Calculations on monoclinic Sc<sub>5</sub>Ni<sub>2</sub>Ga<sub>5</sub> (C2/m, #12) with r²SCAN yield a mean Bader charge (Sc) of 1.46 e, a mean Bader charge (Ni) of -1.02 e and a mean Bader charge (Ga) of -1.05 e.

With r²SCAN, we obtain for monoclinic Hf<sub>3</sub>TiV<sub>8</sub> (Cm, #8) a mean Bader charge (Hf) of 0.97 e, a mean Bader charge (Ti) of 1.08 e and a mean Bader charge (V) of -0.50 e.

With r²SCAN, we obtain for tetragonal LaRhIrSb<sub>2</sub> (P4/nmm, #129) a mean Bader charge (La) of 1.61 e, a mean Bader charge (Rh) of -0.68 e, a mean Bader charge (Ir) of -1.33 e and a mean Bader charge (Sb) of 0.20 e.

Calculations on cubic Zr<sub>3</sub>Co<sub>6</sub>Ge<sub>2</sub> (Im-3m, #229) with r²SCAN yield a mean Bader charge (Zr) of 1.31 e, a mean Bader charge (Co) of -0.39 e and a mean Bader charge (Ge) of -0.79 e.

Calculations on rhombohedral Ca<sub>3</sub>TeO<sub>6</sub> (R-3, #148) with r²SCAN yield a mean Bader charge (Ca) of 1.60 e, a mean Bader charge (Te) of 3.42 e and a mean Bader charge (O) of -1.37 e.

Calculations on La2Pt9Ga (Cmmm) with r²SCAN yield a mean Bader charge (La) of 1.77 e, a mean Bader charge (Pt) of -0.48 e and a mean Bader charge (Ga) of 0.75 e.

With r2SCAN+rVV10, we obtain for orthorhombic Mg(XeF<sub>2</sub>)<sub>2</sub>(AsF<sub>6</sub>)<sub>2</sub> (Pbam, #55) a mean Bader charge (Mg) of 1.81 e, a mean Bader charge (As) of 3.27 e, a mean Bader charge (Xe) of 1.31 e and a mean Bader charge (F) of -0.69 e.

With r²SCAN, we obtain for tetragonal NiPd<sub>2</sub>Zn<sub>4</sub> (I4/mmm, #139) a mean Bader charge (Ni) of -0.40 e, a mean Bader charge (Pd) of -0.48 e and a mean Bader charge (Zn) of 0.34 e.